Calculated properties

the reaction IrF3⁺(g) → IrF2(g) + F⁺(g) was studied in ωB97M-V//ωB97X-D3(BJ) (remark: not checked against measurements; a ground state's spin is unsure), where its ΔE of dissociation at 0 K equals 9.58 eV. the gas-phase dissociation Hf(MeCp)2Me⁺ → Hf(MeCp)2⁺ + CH3 was studied in ωB97M-V//ωB97X-D3(BJ) (remark: not checked against measurements), where its ΔE of dissociation at 0 K equals 3.01 eV. AlCl(OH)2⁻(g) → AlCl(OH)⁻(g) + OH(g) was studied in ωB97M-V//ωB97X-D3(BJ) (remark: not checked against measurements), where its ΔE of dissociation at 0 K equals 3.79 eV. Within ωB97M-V//ωB97X-D3(BJ), the gas-phase dissociation Al(acac)2⁺ → Al(acac) + acac⁺ (rearranged) (acac: acetylacetonato) (remark: not checked against measurements) is found to have a ΔE of dissociation at 0 K of 8.42 eV. Within ωB97M-V//ωB97X-D3(BJ), gas-phase fragmentation of the InFBr2⁻ anion to InFBr⁻ and atomic bromine (remark: not checked against measurements) is found to have a ΔE of dissociation at 0 K of 2.26 eV. the gas-phase dissociation InMe(NH2)2⁻ → In(NH2)2 + CH3⁻ was studied in ωB97M-V//ωB97X-D3(BJ) (remark: not checked against measurements), where its ΔE of dissociation at 0 K equals 2.99 eV. Within ωB97M-V//ωB97X-D3(BJ), the gas-phase dissociation Ge(allyl)2⁻ (rearranged) → Ge(allyl) + allyl⁻ (remark: not checked against measurements) is found to have a ΔE of dissociation at 0 K of 2.01 eV. the gas-phase dissociation n-C3F7⁻ → C3F6⁻ + F (parent molecule: heptafluoropropyl radical) was studied in ωB97M-V//ωB97X-D3(BJ) (remark: not checked against measurements), where its ΔE of dissociation at 0 K equals 4.26 eV. the gas-phase dissociation iPrNH2⁺ → CH3CHNH2 + CH3⁺ (parent molecule: isopropylamine) was studied in ωB97M-V//ωB97X-D3(BJ) (remark: not checked against measurements), where its ΔE of dissociation at 0 K equals 4.59 eV. the gas-phase dissociation C2HF3⁺ → CF2=CH⁺ + F (parent molecule: trifluoroethylene) was studied in ωB97M-V//ωB97X-D3(BJ) (remark: not checked against measurements; a ground state's spin is unsure), where its ΔE of dissociation at 0 K equals 5.47 eV. Within ωB97M-V//ωB97X-D3(BJ), MoBr(CO)3⁻(g) → Mo(CO)3(g) + Br⁻(g) (remark: not checked against measurements) is found to have a ΔE of dissociation at 0 K of 3.15 eV. the gas-phase dissociation Zn(allyl)⁻ → Zn + allyl⁻ was studied in ωB97M-V//ωB97X-D3(BJ) (remark: not checked against measurements), where its ΔE of dissociation at 0 K equals 0.73 eV. the gas-phase dissociation AsH2(NHtBu)⁺ → AsH2⁺ + NHtBu was studied in ωB97M-V//ωB97X-D3(BJ) (remark: not checked against measurements; the ion is at best metastable), where its ΔE of dissociation at 0 K equals 3.89 eV. gas-phase fragmentation of the GaHF⁻ anion to GaH⁻ and atomic fluorine was studied in ωB97M-V//ωB97X-D3(BJ) (remark: not checked against measurements), where its ΔE of dissociation at 0 K equals 5.64 eV. the gas-phase dissociation SiMe2(SiMe3)⁻ → SiMe(SiMe3)⁻ + CH3 was studied in ωB97M-V//ωB97X-D3(BJ) (remark: not checked against measurements), where its ΔE of dissociation at 0 K equals 2.99 eV. Within ωB97M-V//ωB97X-D3(BJ), the gas-phase dissociation tBuNH2⁺ → (CH3)2CNH2⁺ + CH3 (parent molecule: tert-butylamine) (remark: not checked against measurements) is found to have a ΔE of dissociation at 0 K of 0.12 eV. Within ωB97M-V//ωB97X-D3(BJ), the gas-phase dissociation PhPO3H2⁺ → C6H6O3P⁺ (SMILES [O]P(=O)(O)c1ccccc1) + H (parent molecule: phenylphosphonic acid) (remark: not checked against measurements; a ground state's spin is unsure) is found to have a ΔE of dissociation at 0 K of 5.16 eV. Within ωB97M-V//ωB97X-D3(BJ), the gas-phase dissociation ZrHCl2⁻ → ZrCl2 + H⁻ (remark: not checked against measurements; a ground state's spin is unsure) is found to have a ΔE of dissociation at 0 K of 3.66 eV. the gas-phase dissociation SnCl(OH)2⁻ → Sn(OH)2 + Cl⁻ was studied in ωB97M-V//ωB97X-D3(BJ) (remark: not checked against measurements), where its ΔE of dissociation at 0 K equals 1.69 eV. Within ωB97M-V//ωB97X-D3(BJ), the gas-phase unimolecular decomposition of the SnF2(OH) cation to the SnF2 cation and neutral OH (remark: not checked against measurements) is found to have a ΔE of dissociation at 0 K of 3.23 eV. Within ωB97M-V//ωB97X-D3(BJ), the gas-phase dissociation AlBr3(NCMe)⁺ → AlBr2(NCMe)⁺ + Br (NCMe: acetonitrile) (remark: not checked against measurements) is found to have a ΔE of dissociation at 0 K of 0.99 eV. Within ωB97M-V//ωB97X-D3(BJ), gas-phase cleavage of Si(NH2)4⁺ into Si(NH2)3 and NH2 with charge retention on NH2 (remark: not checked against measurements) is found to have a ΔE of dissociation at 0 K of 7.55 eV. Within ωB97M-V//ωB97X-D3(BJ), the gas-phase reaction GeCl(OH)2⁻ → GeCl(OH) + OH⁻ (remark: not checked against measurements) is found to have a ΔE of dissociation at 0 K of 3.43 eV. the gas-phase dissociation InMe3(thf)⁺ → InMe2(thf) + CH3⁺ (thf: tetrahydrofuran) was studied in ωB97M-V//ωB97X-D3(BJ) (remark: not checked against measurements), where its ΔE of dissociation at 0 K equals 5.31 eV.